DFT (PBEsol) gives Y3PdZn3Ge2 (space group P-62m) a calculated band gap of 0.00 eV.
BEEF-vdW gives a neutral Al vacancy in La3FeAl3Si2 (space group P31m) (27-atom cell, from the pure elements) (remark: doubtful: it includes the strain energy of another functional's geometry) a formation energy of 1.84 eV.
HSE06+D3(BJ) gives a neutral Se self-interstitial (Seᵢ) in HfSe₃TeTi (space group P2₁/m) (cell size N_atoms = 24) a density of states within about 0.4 eV of the Fermi level of 0.194 states/eV per atom.
r2SCAN meta-GGA predicts that the (001) surface of GdP5 (space group P21/m) (10.4 Å film) (remark: doubtful: the cell's symmetry or starting geometry may have kept it from a lower structure) has a net magnetic moment of 1.18 μB per atom.
r²SCAN+D3(BJ) predicts that a sheet of TaSnS4 (space group C2/m) (2 layers) has a density of states within about 0.2 eV of the Fermi level of 0.395 states/eV per atom.
DFT (PBEsol) gives a (112̄0)-oriented surface of CuO₂Sm (space group R3̄m) (3.6 Å thick layer) a mean distance to the nearest neighbour of 1.872 Å, a distance between the film's outermost nuclei of 1.716 Å and a shortest distance between two atoms of 1.767 Å.
SOGGA gives a (100)-oriented surface of melilite-type Ba₂CuGe₂O₇ (12.7 Å thick layer) (remark: doubtful: the gap is so narrow that the bands may be crossed or inverted) a calculated band gap of 0.04 eV.
PBE0 predicts that a Sb-for-Ta substitution (Sb_Ta) in Ba₂LaO₆Ta (space group R3̄) (sublattice concentration 1/4) has a calculated widest gap near the Fermi level of 6.003 eV and a calculated gap between filled and empty levels of 6.003 eV.
HSE06 hybrid DFT predicts that the (11-20) surface of Al5PSb4 (space group R3m) (8.5 Å film) has a calculated smallest direct gap of 1.750 eV.
r²SCAN+D3(BJ) predicts that a N-for-O substitution (N_O) (site 3 of 6) in Ca₇CuO₁₂Pt₂ (space group C2) (sublattice concentration 1/24) has a net spin moment of the cell of 1 μB and a largest spin moment on one atom of 0.623 μB.
HSE06 hybrid DFT gives a (101̄0)-oriented surface of SnYbZn (space group P6₃mc) (11.9 Å thick layer) a work function of 4.38 eV.
DFT (PBEsol) predicts that a (100)-oriented surface of Fe₂Ge₂Y (space group I4/mmm) (3.9 Å thick layer) has a net magnetic moment of 0.55 μB per atom.
MGGAC gives Ge₆Lu₄Ru₇ (space group Im3̄m) a density of states within about 0.4 eV of the Fermi level of 0.679 states/eV per atom.
r2SCAN meta-GGA gives a (110)-oriented surface of HfMn₃Ta₂ (space group P4/mmm) (8.6 Å thick layer) a net magnetic moment of 0.56 μB per atom.
DFT-LDA gives neutral antisite As on the P sublattice (As_P) (site 1 of 2) in As₅Ga₃In₄P₂ (space group R3m) (cell size N_atoms = 42) a calculated gap between filled and empty levels of 0.000 eV.
DFT (PBEsol) gives the (001) surface of Ba4In2O (space group I41/amd) (22.8 Å film) a surface energy of 0.55 J/m².